Calculated properties

gaseous HCOF⁺, doublet, cation of: formyl fluoride by ωB97X-D3(BJ) => Hirshfeld spin population on the H atom 0.05, Hirshfeld spin population on the F atom 0.04